Fe3Ni4 (space group C2/m), -1% biaxial strain in the (100) plane | WC | density of states within about 0.2 eV of the Fermi level: 0.957 states/eV per atom | spin polarisation near the Fermi level: -66.27 % | largest spin moment on one atom: 2.706 μB